formula & theory & remark & result \\
\hline
scission of surface-bound B2 to 2 surface-bound B atoms on the Co/Si termination of CoSi(100) & rev-vdW-DF2 & the saddle has no imaginary mode on a rigid slab; the surface itself rearranges & net adsorbate charge at the transition state from Bader analysis -1.58 e \\
surface reaction Ir(CH₂CHCH₂)₂* + O* ⟶ Ir(CH₂CHCH₂)(CH₂CHCH)* + OH* on the Ir(111) slab & rev-vdW-DF2 & - & net adsorbate charge at the transition state from Bader analysis -0.67 e; ZPE(TS) − ZPE(reactant state) -0.15 eV \\